First-principles data

| crystal | space group | system | functional | electron affinity (EA) [eV] |
|---|---|---|---|---|
| TaMoReSe6 | Cm | 2D slab, 1 layer thick | HSE06+D3 | 4.01 |
| InClBr2 | C2 | 2D slab, 1 layer thick | rVV10 | 4.68 |
| AgGaOS | P21/c | (001) surface, 11.6 Å film | DFT (r2SCAN) | 4.39 |
| BiGaSe3 | P21/m | (010) facet, film 11.7 angstroms in thickness | SOGGA | 4.15 |